Computed values

Crystal & Case & Functional & Remark & Result \\
\hline
Fe at the coincidence interface of Ru(0001) with Ti-terminated TiN(111) & one solute atom per 1.01 nm², matched at 16:13 surface cells, rotated by 13.9°, TiN strained by 0.3% and 0.3% & DFT-PBEsol & the same calculation in r2SCAN missed its lab check; an idealized interface, with no sites tried inside the TiN; the conductor would break within itself first & effect of solute on work of separation, per solute atom, Rice-Wang (positive = cohesion-enhancing, negative = embrittling), Ru-side fracture surface carrying the solute 0.01 eV \\
Au segregant at the Σ3 (111)[1-10] STGB in bcc Mo & areal solute density 1/0.69 nm⁻² & RPBE & only its sign in r2SCAN was checked against measurements & change in Griffith work of interfacial separation per solute atom (Rice-Wang, negative if embrittling), solute at the energetically preferred site on either fracture surface -0.80 eV \\
W substituting for Ru at the coincidence interface of RuAl(110) with Ta-terminated WC-type TaN(0001) & solute coverage 1 atom per 1.51 nm², 6:10 coincidence cell, 24.7° rotation, TaN strained 1.6% and -0.5% & RPBE & the same calculation in r2SCAN missed its lab check; an idealized interface, with no sites tried inside the TaN; the conductor would break within itself first & solute-induced change in the work of separation per solute atom in the Rice-Wang model, solute on the RuAl side after fracture (negative = embrittling) -0.85 eV \\
osmium at the coincidence-lattice interface of copper (111) with the (0001) face of β-phase Si3N4 & solute coverage 1 atom per 0.50 nm², 9:1 coincidence cell, 0° rotation, Si3N4 strained -0.3% and -0.3% & RPBE & the same calculation in r2SCAN missed its lab check; an idealized interface, with no sites tried inside the Si3N4; the conductor would break within itself first; the fracture surfaces are metastable; includes a transfer of charge that parted faces wouldn't have & solute-induced change in the work of separation per solute atom in the Rice-Wang model, solute on the Si3N4 side after fracture (negative = embrittling) 1.71 eV \\
F at the symmetric [1-210] tilt grain boundary with (10-13) boundary plane in hcp Ru & areal solute density 1/0.67 nm⁻² & RPBE & only its sign in r2SCAN was checked against measurements & change in Griffith work of interfacial separation per solute atom (Rice-Wang, negative if embrittling), solute at the energetically preferred site on either fracture surface -3.99 eV \\
Sn segregant at the Σ3 (111)[1-10] STGB in bcc W & areal solute density 1/0.70 nm⁻² & DFT-r2SCAN & only its sign was checked against measurements & change in Griffith work of interfacial separation per solute atom (Rice-Wang, negative if embrittling), solute at the energetically preferred site on either fracture surface -1.97 eV; change in work of separation per area, solute in the most favourable surface site on either side of the fracture -0.45 J/m2 \\
Mn substituting for Co at the coincidence interface of Si-terminated CoSi2(111) with N-terminated wurtzite AlN(000-1) & solute coverage 1 atom per 1.10 nm², 9:13 coincidence cell, 13.9° rotation, AlN strained 0.7% and 0.7% & DFT-r2SCAN & this method missed its lab check; an idealized interface, with no sites tried inside the AlN; the conductor would break within itself first; includes a transfer of charge that parted faces wouldn't have & solute-induced change in the work of separation per solute atom in the Rice-Wang model, solute on the AlN side after fracture (negative = embrittling) -1.23 eV; change in work of separation per unit area, solute on the AlN fracture surface -0.18 J/m2 \\
Cl on Si at the coincident-site interface of tetragonal MoSi2 (110) and bcc Ta (110) & one impurity atom per 1.06 nm², near-coincidence match of 3:7 surface cells, in-plane rotation 24.7°, misfit accommodated by straining the tantalum 1.4% and -3.1% & DFT-PBEsol & the same calculation in r2SCAN missed its lab check; an idealized interface, with no sites tried inside the Ta; the conductor would break within itself first & effect of solute on work of separation, per solute atom, Rice-Wang (positive = cohesion-enhancing, negative = embrittling), Ta-side fracture surface carrying the solute -3.98 eV \\
Sn_Ir at the Σ3 (111)[1-10] STGB in CsCl-type IrAl & areal solute density 1/0.62 nm⁻² & DFT-PBEsol & not checked against measurements; the fracture surfaces are metastable & change in Griffith work of interfacial separation per solute atom (Rice-Wang, negative if embrittling), solute at the energetically preferred site on either fracture surface -2.98 eV \\
Pt solute atom at the [001] symmetric tilt Σ5 (310) grain boundary in face-centred cubic Cu & areal solute density 1/0.81 nm⁻² & DFT-r2SCAN & only its sign was checked against measurements & change in Griffith work of interfacial separation per solute atom (Rice-Wang, negative if embrittling), solute at the energetically preferred site on either fracture surface 0.28 eV; change in work of separation per area, solute in the most favourable surface site on either side of the fracture 0.06 J/m2 \\
interstitial B at the coincidence interface of C54 TiSi2(001) with N-terminated wurtzite AlN(000-1) & one solute atom per 0.79 nm², matched at 4:9 surface cells, rotated by 0.1°, AlN strained by 2.5% and 1.9%, with a the shortest axis and c the longest & RPBE & the same calculation in r2SCAN missed its lab check; an idealized interface, with no sites tried inside the AlN; the fracture surfaces are metastable; the conductor would break within itself first; includes a transfer of charge that parted faces wouldn't have & solute-induced change in the work of separation per solute atom in the Rice-Wang model, solute on the AlN side after fracture (negative = embrittling) -1.98 eV \\
B in an interstitial site at the coincidence boundary between TiSi2(001) (C54 phase) and TiN(111) (N-terminated) & one solute in every 1.38 nm², 7:19 surface cells coincident, 4.2° twist, TiN lattice strained by -3.1% and -3.6%, axes ordered from a (shortest) to c (longest) & DFT-r2SCAN & this method missed its lab check; an idealized interface, with no sites tried inside the TiN; may depend strongly on the coverage; the host has moments that may be an artifact; the conductor would break within itself first; the fracture surfaces are metastable & solute-induced change in the work of separation per solute atom in the Rice-Wang model, solute on the TiSi2 side after fracture (negative = embrittling) -0.17 eV; change in work of separation per unit area, solute on the TiSi2 fracture surface -0.02 J/m2 \\
Cu in an interstitial site at the (11-22) twin boundary of WC-structured TaN & areal solute density 1/0.84 nm⁻² & DFT-r2SCAN & not checked against measurements; may not be fully relaxed; the host has moments that may be an artifact & change in Griffith work of interfacial separation per solute atom (Rice-Wang, negative if embrittling), solute at the energetically preferred site on either fracture surface 0.19 eV; change in work of separation per area, solute in the most favourable surface site on either side of the fracture 0.04 J/m2; fracture-surface segregation energy, lowest over the sites of both surfaces, relative to interstitial solute in bulk TaN (negative = attractive) -7.44 eV \\
substitutional Mo at a Si site of the coincidence interface joining Si-terminated CoSi2(111) to two graphene layers & solute coverage of one atom per 1.10 nm², surface unit cells matched 3:7, relative rotation 10.9°, 0.1% and 0.1% strain on graphene & rev-vdW-DF2 & the same calculation in r2SCAN missed its lab check; an idealized interface, with no sites tried inside the graphene & solute-induced change in the work of separation per solute atom in the Rice-Wang model, solute on the CoSi2 side after fracture (negative = embrittling) 0.02 eV \\
titanium at the coincidence-lattice interface of iridium (111) with the nitrogen-terminated (111) face of TiN & solute coverage 1 atom per 1.02 nm², 16:13 coincidence cell, 13.9° rotation, TiN strained 0.8% and 0.8% & RPBE & the same calculation in r2SCAN missed its lab check; an idealized interface, with no sites tried inside the TiN & effect of solute on work of separation, per solute atom, Rice-Wang (positive = cohesion-enhancing, negative = embrittling), Ir-side fracture surface carrying the solute 0.38 eV \\
substitutional S_Si at the coincidence boundary between B20 CoSi (001) and bcc Ta (110) & one impurity atom per 1.15 nm², near-coincidence match of 6:15 surface cells, in-plane rotation 1°, misfit accommodated by straining the tantalum 2.7% and -3.2% & DFT-r2SCAN & this method missed its lab check; an idealized interface, with no sites tried inside the Ta; r2SCAN probably overstates its magnetism; the host has moments that may be an artifact; the interface was relaxed in a higher electronic state; the conductor would break within itself first & effect of solute on work of separation, per solute atom, Rice-Wang (positive = cohesion-enhancing, negative = embrittling), Ta-side fracture surface carrying the solute -2.03 eV; ΔW_sep (solute on the Ta fracture surface) -0.28 J/m2 \\
Mn solute atom at a CSL interface of Mo(110) and Ru(0001) & one impurity atom per 1.05 nm², near-coincidence match of 15:16 surface cells, in-plane rotation 24.7°, misfit accommodated by straining the ruthenium 3% and 0.9% & DFT-r2SCAN & this method missed its lab check; an idealized interface, with no sites tried inside the Ru & effect of solute on work of separation, per solute atom, Rice-Wang (positive = cohesion-enhancing, negative = embrittling), Ru-side fracture surface carrying the solute -0.18 eV; ΔW_sep (solute on the Ru fracture surface) -0.03 J/m2 \\
tin at the coincidence-lattice interface of rhodium (111) with the titanium-terminated (111) face of TiN & solute coverage 1 atom per 1.00 nm², 16:13 coincidence cell, 13.9° rotation, TiN strained -0.4% and -0.4% & DFT-r2SCAN & this method missed its lab check; an idealized interface, with no sites tried inside the TiN; the conductor would break within itself first & solute-induced change in the work of separation per solute atom in the Rice-Wang model, solute on the TiN side after fracture (negative = embrittling) -0.02 eV; change in work of separation per unit area, solute on the TiN fracture surface 0.00 J/m2 \\
Co at the coherent Cu(111)–2 ML h-BN interface & solute coverage 1 atom per 0.66 nm², 1:1 coincidence cell, 0° rotation, BN strained 0.7% and 0.7% & r2SCAN+rVV10 & the same calculation in r2SCAN missed its lab check; an idealized interface, with no sites tried inside the BN & effect of solute on work of separation, per solute atom, Rice-Wang (positive = cohesion-enhancing, negative = embrittling), Cu-side fracture surface carrying the solute 0.01 eV; ΔW_sep (solute on the Cu fracture surface) 0.00 J/m2 \\
Mn solute atom at a CSL interface of Rh(111) and Ti(0001) & one impurity atom per 1.00 nm², near-coincidence match of 16:13 surface cells, in-plane rotation 13.9°, misfit accommodated by straining the titanium 1.6% and 1.6% & RPBE & the same calculation in r2SCAN missed its lab check; an idealized interface, with no sites tried inside the Ti; the conductor would break within itself first & effect of solute on work of separation, per solute atom, Rice-Wang (positive = cohesion-enhancing, negative = embrittling), Rh-side fracture surface carrying the solute -0.08 eV \\
interstitial C at the Σ5 symmetric tilt grain boundary (210)[001] in NiSi2 with the fluorite (CaF2) structure & areal solute density 1/1.30 nm⁻² & RPBE & not checked against measurements; may depend strongly on the coverage; the cut leaves faces that lie above the crystal's plain ones & change in Griffith work of interfacial separation per solute atom (Rice-Wang, negative if embrittling), solute at the energetically preferred site on either fracture surface 0.12 eV \\
Sn solute atom at the [001] symmetric tilt Σ5 (310) grain boundary in face-centred cubic Ir & areal solute density 1/0.94 nm⁻² & RPBE & only its sign in r2SCAN was checked against measurements & Rice-Wang strengthening energy per solute atom (positive = strengthening, negative = embrittling), solute left at its as-cleaved site -1.23 eV \\
Ru substituting for Co at the coincidence interface of B20 CoSi(001) with O-terminated α-quartz SiO2(0001) & one solute atom per 1.54 nm², matched at 8:7 surface cells, rotated by 0°, SiO2 strained by 2.9% and 1.8% & RPBE & the same calculation in r2SCAN missed its lab check; an idealized interface, with no sites tried inside the SiO2; the partner has distorted; the host has moments that may be an artifact; the interface was relaxed in a higher electronic state; the conductor would break within itself first; the fracture surfaces are metastable; the bare oxygen-rich face may have a lower form & solute-induced change in the work of separation per solute atom in the Rice-Wang model, solute on the CoSi side after fracture (negative = embrittling) -0.18 eV \\
P in place of an interfacial Sc atom in the Al3Sc(111)/Ti(0001) coincidence cell & one impurity atom per 0.87 nm², near-coincidence match of 1:4 surface cells, in-plane rotation 0°, misfit accommodated by straining the titanium -1.6% and -1.6% & DFT-r2SCAN & this method missed its lab check; an idealized interface, with no sites tried inside the Ti; the conductor would break within itself first & effect of solute on work of separation, per solute atom, Rice-Wang (positive = cohesion-enhancing, negative = embrittling), Ti-side fracture surface carrying the solute -0.34 eV; ΔW_sep (solute on the Ti fracture surface) -0.06 J/m2 \\